DFT results

We ran r2SCAN meta-GGA on Li₄CuPu₃S₈ in R3̄m and found that its density of states at the Fermi level is 0.60 per eV per atom. When Sc₂CuGa₉ in P4/mmm is calculated with r2SCAN meta-GGA, the density of states at the Fermi level is 0.32 per eV per atom. When Hf6FeZn5 in Immm is calculated with r2SCAN meta-GGA, the density of states at the Fermi level is 0.51 per eV per atom. When Mg₂Pt₅ZnSi₂ in P4/mbm is calculated with r2SCAN meta-GGA, the density of states at the Fermi level is 0.41 per eV per atom. When Sr₂CoPdN in P4/mmm is calculated with r2SCAN meta-GGA, the density of states at the Fermi level is 0.16 per eV per atom. When ZrTiPd₂Cu₂In₂ in P4̄m2 is calculated with r2SCAN meta-GGA, the density of states at the Fermi level is 0.42 per eV per atom. When In₄Ga₅Sn₂ in P2/m is calculated with r2SCAN meta-GGA, the density of states at the Fermi level is 0.39 per eV per atom. We ran r2SCAN+rVV10 on Ca₅Sb₄ in Cmce and found that its density of states at the Fermi level is 0.054 per eV per atom. We ran r2SCAN meta-GGA on Hf4FeNiP2 in Pm and found that its density of states at the Fermi level is 0.53 per eV per atom. When Nb₄Au₂CN in P3̄m1 is calculated with r2SCAN meta-GGA, the density of states at the Fermi level is 0.49 per eV per atom. When Sc₄Mn₂Cu₃C₃ in C2/c is calculated with r2SCAN meta-GGA, the density of states at the Fermi level is 0.39 per eV per atom. When Ba₂PtAg in P2₁/m is calculated with r2SCAN meta-GGA, the density of states at the Fermi level is 0.56 per eV per atom. We ran r2SCAN meta-GGA on LaCo₂Ge₂ in P4/nmm and found that its density of states at the Fermi level is 0.73 per eV per atom. When Ti₄Mn in I4/m is calculated with r2SCAN meta-GGA, the density of states at the Fermi level is 1.07 per eV per atom. When Cu₅O(PO₄)₃ in P2₁/m is calculated with r2SCAN meta-GGA, the density of states at the Fermi level is 0.15 per eV per atom. We ran r2SCAN meta-GGA on Ba₂AlGe₃ in Pmm2 and found that its density of states at the Fermi level is 0.45 per eV per atom.